DFT results

## gas-phase dissociative ionization e⁻ + C5Me5H → C5Me5⁺ + H + 2 e⁻, parent molecule: pentamethylcyclopentadiene
PBE0-D3(BJ)//ωB97X-D3(BJ) results
thermochemical threshold energy at 0 K: 9.82 eV

## Ti (P63/mmc), Mo migration by the vacancy mechanism, on Ti's site, paired with a vacancy of Ti
PBEsol on r2SCAN geometries results
remark: the same calculation in r2SCAN missed its lab check on differences between solutes; a lower path may be missing
activation energy of diffusion with equilibrium vacancies: 2.45 eV
activation energy of diffusion at a fixed vacancy concentration: 0.23 eV

## the aqueous reaction H2O + Ti(OH)3(OSi(OH)3) → Si(OH)4 + Ti(OH)4, undissociated molecules at 1 mol/L in pure water, no explicit solvent
LC-ωPBE-D3(BJ)/SMD//B3LYP-D4 results
remark: checked against only a few measurements
Gibbs energy of reaction at 25 °C: 4.8 kJ/mol

## low quartz (silica), H interstitial, charge +1, C1 symmetry, local vibrational mode: the 2nd highest of 2, a bend or wag of H across its bond to O
DFT-r2SCAN results
remark: may depend on the cell's size and k-points
isotope shift of the harmonic wavenumber (¹⁸O in place of ¹⁶O at an O 1.00 Å from the defect's H): -6.2 cm-1

## bulk crystalline AlF₃ (R-3c), etch reaction AlF3(s) + 2 CH3SH(g) → AlF(SCH3)2(g) + 2 HF(g)
ωB97M-V//r2SCAN+rVV10 results
remark: only r2SCAN+rVV10 has a lab check's verdict
overall reaction energy per atom removed: 4.77 eV

## a-InGaZnO (In:Ga:Zn = 10:1:1), O atom (bonded to 4 In; 2.95 Å from the defect) at an O vacancy holding one H (charge +1; as H on metal; the missing O was bonded to 2 In, 1 Ga and 1 Zn; nearest metals In at 2.1 Å, Zn at 2.2 Å, In at 2.2 Å, Ga at 2.4 Å and In at 3.6 Å)
DFT-r2SCAN results
remark: not checked against measurements; a learned potential made the glass; without the cell's charged background, about 0.2 eV higher per unit of positive charge; with the core hole its sign may differ
initial-state O 1s binding-energy shift (relative to its element's mean in the defect-free film): 0.28 eV
initial-state O 1s binding-energy shift (relative to the same atom without the defect): 0.03 eV

## c-boron nitride, Si-on-B substitution, charge +1, no free-carrier scattering, 1e20 defects/cm³
r2SCAN + T-matrix and Boltzmann transport results
remark: this method missed its lab check on dopants that give free carriers; the defect's scattering is probably a little low
mean phonon-defect scattering rate from the force-constant change alone (3 THz): 0.014 ns⁻¹
mean phonon-defect scattering rate from the force-constant change alone (4 THz): 0.048 ns⁻¹
mean phonon-defect scattering rate from the force-constant change alone (6 THz): 0.27 ns⁻¹
mean phonon-defect scattering rate from the force-constant change alone (8 THz): 0.98 ns⁻¹
mean phonon-defect scattering rate from the force-constant change alone (12 THz): 6.5 ns⁻¹
mean phonon-defect scattering rate from the force-constant change alone (16 THz): 32 ns⁻¹

## monoclinic HfO2 (P21/c), C on O's site, charge -1, spin 1/2, on the O site with 4 Hf at a mean 2.20 Å, about C1 symmetry, nucleus: Hf with 6 O at 2.04 to 2.27 Å and 1 C at 2.27 Å, 2.27 Å from the atom with the most spin
DD-PBE0 on HSE06 geometries results
remark: this charge is never the stable one
net spin on the atom (in its Voronoi cell): 0.092 electrons

## e + Mo(C₂H₄)(CO)₂ → CO + Mo(C₂H₄)(CO)+ + 2e (dissociative ionization, gas phase)
ωB97M-V//ωB97X-D3(BJ) results
remark: not checked against measurements; a ground state's spin is unsure
thermochemical threshold energy at 0 K: 8.20 eV

## gaseous W(PH3), name: (phosphine)tungsten
ωB97X-D3(BJ) results
remark: a ground state's spin is unsure; the neutral has a lower form
W-P distance: 2.405 Å

## clean W(110), tetrakis(dimethylamido)hafnium adsorbed on a full inhibitor layer of butanethiol (bound by BuSH → C4H9* + S* + ½ H2; 2.7 per nm²), 1.48 nm² cell
rev-vdW-DF2//r2SCAN+rVV10 results
remark: not checked against measurements
molecular adsorption energy (negative if bound): -0.77 eV

## β-Si3N4(0001) with 6.0 F and 6.0 NH per nm², C atom (in C4H10AlO; bonded to H, O and 2 C) of reacted AlMe2(OiPr) (split into C4H10AlFO (with F from the slab, on F) and CH3 (on Si)), coverage 0.67 per nm²
r2SCAN+rVV10 results
remark: other products may be lower
bond length C-H: 1.10 Å
bond length C-O: 1.42 Å
bond length C-C: 1.52 Å
height above the adsorbate-free surface's top heavy atom: 2.9 Å

## vacant Ga site holding 3 added H near the interface between amorphous Al₂O₃ and the amorphous InGa₃Zn₂O₈ beneath it, 2.2 Å into the amorphous InGa3Zn2O8 from interface 1
TASK results
remark: one site in one model; one charge is only metastable; the glass itself may hold the carrier; includes a wider rearrangement of the stack; the same calculation in HSE06 missed its lab check
transition level above valence band of amorphous InGa3Zn2O8 (+2/0): -0.40 eV

## gas-phase dissociative ionization e⁻ + SiCl(NMe2) → Si(NMe2)⁺ + Cl + 2 e⁻
B2GP-PLYP-D3(BJ)//ωB97X-D3(BJ) results
remark: not checked against measurements
thermochemical threshold energy at 0 K: 10.80 eV

## a-InGaZnO (In:Ga:Zn = 2:1:1), Ga atom (bonded to 4 O; 3.54 Å from the defect) at interstitial H (charge +1; as a hydroxyl; nearest metals In at 2.4 Å, In at 2.5 Å, Ga at 2.6 Å, In at 2.8 Å and In at 3.0 Å)
HSE06 on r2SCAN geometries results
remark: such values missed their lab check; a learned potential made the glass
quadrupole coupling C_Q of ⁷¹Ga: 17.1 MHz

## hydroxyl-terminated wurtzite ZnO(0001) with bridging OH at a surface density of 5.6 nm⁻², surface O atom (bonded to H and 2 Zn; accepting an H bond from O; 0.2 Å above the adsorbate-free surface's top heavy atom; one of 2 alike) beside reacted InMe3 (split into C2H6In (on O) and CH3 (on Zn)), coverage 0.92 per nm²
HSE06 ΔSCF on r2SCAN+rVV10 geometries results
remark: its lab check passed, but had no case like this; the slab has an unscreened polarization field; the slab's own field lowers the top's lines by roughly 0.2 eV against the substrate's; other products may be lower
core-level O 1s binding energy (from the vacuum level of the adsorbate-free surface, calibrated to one measured line): 534.44 eV
core-level O 1s binding-energy shift (relative to the substrate's own line): 1.32 eV

## aqueous cleavage of the Si-Cl bond of Si(OSiH3)2(OH)-Cl (a cluster model of SiO2 with leftover Cl) by F⁻, 3 further explicit waters, etchant at 1 mol/L, associative path
r2SCAN-D4/SMD//B3LYP-D4 results
remark: this method missed its lab check
Gibbs energy barrier at 25 °C (largest rise from the reactants or any minimum reached first): 21.9 kJ/mol
log10 of the Eyring rate per bond in s⁻¹ (25 °C, 1 mol/L of etchant): 9.0

## diffusion of the Si self-interstitial along the coherent interface of C54 TiSi2(001) with O-terminated α-quartz SiO2(0001), matched at 1:1 surface cells, rotated by 0.1°, SiO2 strained by -2.9% and -3.4%, with a the shortest axis and c the longest
DFT-PBEsol results
remark: the same calculation in r2SCAN missed its lab check; an idealized interface; metastable, as the host can rebuild around the defect
migration barrier (along [110]): 0.95 eV
migration barrier (in the plane, perpendicular to [110]): 0.95 eV
migration barrier in the easiest direction minus the bulk's: 0.85 eV
migration barrier in the easiest direction minus the bulk's, plus the segregation energy: -0.78 eV

## otherwise Cl-passivated Si(001)-2×1 surface, reaction AsCl3(g) → AsCl2* + Cl* (dissociative adsorption) at the two atoms of one dimer (bare Si and bare Si), 2.36 nm² cell
HSE06-D3(BJ)//r2SCAN+rVV10 with a ωB97M-V cluster correction results
remark: not checked against measurements
reaction energy (from the separated reactants to the product): -2.94 eV

## gaseous FeI3, name: iron triiodide
ωB97X-D3(BJ) results
Hirshfeld charge on the Fe atom: 0.31 e
Hirshfeld charge on each I atom: -0.10 e
Hirshfeld spin population on the Fe atom: 3.90
Hirshfeld spin population on each I atom: 0.37

## the aqueous equilibrium [MoO2(OH)2(H2O)] + C7H6O3 ⇌ [MoO2(C7H5O3)(OH)(H2O)] + H2O, ligand, in any protonation state: salicylate
r2SCAN-D4/SMD//B3LYP-D4 with no outer waters results
remark: not checked against measurements, and ωB97M-V/SMD's mean absolute error on binding constants is 8.1 log units
log10 of the equilibrium constant at 25 °C: 0.8

## InGaZnO₄ with an amorphous structure, Zn atom (bonded to 5 O; 3.58 Å from the defect) at interstitial H (charge +1; as a hydroxyl; nearest metals Zn at 2.5 Å, In at 2.6 Å, Ga at 3.0 Å, In at 3.0 Å and In at 3.2 Å)
HSE06 on r2SCAN geometries results
remark: such values missed their lab check; a learned potential made the glass; includes a lasting rearrangement of the glass
quadrupole coupling C_Q of ⁶⁷Zn: 22.3 MHz

## IrGe4 (P3121), r2SCAN structure
DFT-HSE06 results
mean Fermi velocity: 4.23 ×10⁵ m/s

## clean Cu(111), reaction [C4H9S]* + RuCp2 → C5H5* + [C4H9S]Ru(C5H5) (RuCp2 = bis(cyclopentadienyl)ruthenium) at a full inhibitor layer of butanethiol (bound by BuSH → C4H9S* + ½ H2; 6.1 per nm²), less one molecule per cell,, 1.48 nm² cell
r2SCAN+rVV10 results
remark: not checked against measurements; from a constrained structure, not a true saddle; the products lie above the transition state; the top may be a constrained point on the way into the layer
transition-state energy (relative to the separated reactants): 2.11 eV